compound & case & theory & mean density of states in a window of roughly ±0.4 eV centred on E_F [states/eV per atom] & spin polarization ratio near the Fermi energy [%] & total spin magnetic moment of the cell [μB] & maximum local spin moment [μB] \\
\hline
inverse Heusler CoFe2Ge & rhodium on the cobalt site, substituted fraction x = 1/8 & TM & 0.521 & 16.60 & 40.43 & 2.674 \\